First-principles data

r2SCAN meta-GGA gives Ba2CuHgO4 in P4/mmm a magnetic moment of 0.00 Bohr magnetons per atom.
r2SCAN meta-GGA gives hexagonal EuO$_9$Si$_3$Zr in No. 188 a magnetic moment on the europium atom of 6.82 μB.
r2SCAN meta-GGA predicts that tetragonal La$_2$MgSn in No. 123 has an interband imaginary permittivity ε″ at 3 eV of 11 and an interband imaginary permittivity ε″ at 5 eV of 7.3.
r²SCAN+rVV10 shifted to the HSE06 gap gives orthorhombic C$_3$H$_3$Cu$_3$I$_3$N$_3$ in No. 62 a calculated blueshift of the absorption onset from the bandgap of 0.13 eV, a photon energy hν at the 10 per micron onset of direct absorption of 2.32 eV, an α$_{dir}$(589 nm) of 0.67 per μm and an ideal solar cell efficiency for a 0.5 μm thick absorber with direct absorption only of 19.2 %.
r²SCAN+rVV10 gives K3Pb2PaTe6 in C2/m an electric field gradient V$_{zz}$ at Pb of -3.73 ×10²¹ V/m², a (V$_{xx}$ − V$_{yy}$)/V$_{zz}$ at the Pb site of 0.16, an electric field gradient V$_{zz}$ at Pa of 4.71 ×10²¹ V/m² and a (V$_{xx}$ − V$_{yy}$)/V$_{zz}$ at the Pa site of 0.14.
r2SCAN meta-GGA gives monoclinic B$_4$O$_8$Te in No. 15 an avg. Bader vol. (B) of 1.2 Å^3, an avg. Bader vol. (Te) of 14.8 Å^3 and an avg. Bader vol. (O) of 11.7 Å^3.
r2SCAN meta-GGA gives orthorhombic Ca$_2$IrSi in No. 38 a bare Drude plasma energy of 3.78 eV, a lowest bare plasma energy over all polarisations of 1.74 eV, a ħω of the lowest plasmon of 7.66 eV, a plasmonic FOM (−Re ε/Im ε) at 633 nm of 0.30, a solar absorptance α$_s$ (opaque) of 48 % and a visible light transmission (VLT) through a 10 nm film of 34 %.
r2SCAN meta-GGA predicts that tetragonal Au$_3$Ba$_2$In$_4$Zn in No. 115 has an interband imaginary permittivity ε″ at 0.5 eV of 48, an interband imaginary permittivity ε″ at 0.75 eV of 24, an interband imaginary permittivity ε″ at 1 eV of 24, an interband imaginary permittivity ε″ at 1.25 eV of 24, an interband imaginary permittivity ε″ at 1.5 eV of 25 and an interband imaginary permittivity ε″ at 2 eV of 17.
r2SCAN meta-GGA gives La4Co2Ni5 in P2/m a magnetic moment of 0.00 Bohr magnetons per atom.
r²SCAN+U gives triclinic Na$_2$Co(SeO$_4$)$_2$·2H$_2$O in No. 2 an electric field gradient V$_{zz}$ at Na of -0.88 ×10²¹ V/m², a (V$_{xx}$ − V$_{yy}$)/V$_{zz}$ at the Na site of 0.61, an absolute value of eQV_zz/h at the sodium nucleus of 2.22 MHz, a Na NQR frequency ν$_{NQR}$ (highest line) of 1.18 MHz, an electric field gradient V$_{zz}$ at Co of 10.0 ×10²¹ V/m² and a (V$_{xx}$ − V$_{yy}$)/V$_{zz}$ at the Co site of 0.78.
r2SCAN meta-GGA predicts that tetragonal HfMg$_5$ in No. 123 has an electric field gradient V$_{zz}$ at Hf of 14.9 ×10²¹ V/m², a (V$_{xx}$ − V$_{yy}$)/V$_{zz}$ at the Hf site of 0.00, an absolute value of eQV_zz/h at the hafnium nucleus of 1213 MHz and a Hf NQR frequency ν$_{NQR}$ (highest line) of 260 MHz.
r2SCAN meta-GGA predicts that orthorhombic Au$_2$PtZn$_2$ in No. 65 has a reflectance at 450 nm of 51 %, a reflectance at 550 nm of 60 %, a reflectance at 633 nm of 67 % and a reflectance at 650 nm of 68 %.
r2SCAN meta-GGA predicts that orthorhombic Ca$_2$PPd$_6$Si in No. 59 has an electric field gradient V$_{zz}$ at P of 1.98 ×10²¹ V/m² and a (V$_{xx}$ − V$_{yy}$)/V$_{zz}$ at the P site of 0.23.
r2SCAN meta-GGA predicts that orthorhombic Au$_5$PdZn$_6$ in No. 71 has a real part of the relative permittivity at 633 nm of -14 and an imaginary dielectric function ε$_2$(633 nm) of 4.7.
r2SCAN meta-GGA gives orthorhombic Al$_3$Au$_5$La$_2$ in No. 72 an average Bader charge of La of 1.67 e, an average Bader charge of Au of -1.66 e and an average Bader charge of Al of 1.65 e.
r2SCAN meta-GGA predicts that tetragonal Ga$_4$MnRh$_2$ in No. 123 has a nearest-neighbour Rh–Ga distance of 2.52 Å and a nearest-neighbour Mn–Ga distance of 2.62 Å.